First-principles data

Q: What does PBEsol give for the (110) surface of CdO [Fm-3m] (10.1 Å film) (remark: doubtful: it includes the strain energy of another functional's geometry)?
A: The surface energy σ is 1.35 J/m2.
Experiment gives CdO (Fm-3m) a mean surface energy of 0.5 J/m² (rough surface enthalpy from heat of dissolution of powder, heat of solution calorimetry).